r2SCAN predicts that CuPd7Ag10 (space group P1) (far pair) has a d_min(Cu–Cu) of 4.861 Å. PBEsol predicts that CuGa7Te9 (space group P1, No. 1) (far configuration) has a d_min(Cu–Cu) of 4.400 Å. r2SCAN predicts that CuGa2Mg2Pt11 (space group Cm, No. 8) (near configuration) has a d_min(Cu–Cu) of 2.724 Å.